Simulation summary

With r²SCAN+rVV10, we obtain for melt-quenched amorphous Si₀.₈₁Y₀.₁₃La₀.₀₆O₁.₉ (remark: a learned potential made the glass; this method failed its lab check; its conductivities tend to be low) a thermal conductivity (Allen-Feldman, 300 K) of 0.755 W/m-K and a thermal diffusivity α at 300 K of 0.418 mm²/s.
With r²SCAN+rVV10, we obtain for amorphous Al40Hf36Ta24 oxide (remark: a learned potential made the glass; this method failed its lab check; its conductivities tend to be low) an Allen–Feldman thermal conductivity κ_AF at T = 600 K of 1.02 W/m-K.